Simulation summary

formula & symmetry & functional & remark & formation energy per atom [eV per atom] \\
\hline
orthorhombic Au1 Co1 Sn2 & Imm2 & DFT-LDA & - & -0.1 \\
cubic Al3 Ga1 N4 & P-43m & PET-OMAD-S (machine-learned potential) & - & -1.3 \\
half-Heusler HfPtGe & - & DFT (PBEsol) & - & -1.0 \\
trigonal Pb1 S2 Zn1 & P3m1 & r2SCAN meta-GGA & doubtful: it includes the strain energy of another functional's geometry & -0.7 \\